{"compound": "Hf3Ti3NiSb2 (hafnium titanium nickel antimonide)", "space_group": "P-62m", "system": "(11-20) facet, top layer 2 Ti, then NiSb2", "method": "DFT-r2SCAN", "work function Φ [eV]": 3.5}